First-principles data

Compound & Symmetry & Method & ε_elec from r2SCAN \\
\hline
TlTeF₅ & P2₁/m, No. 11 & r2SCAN & 2.61 \\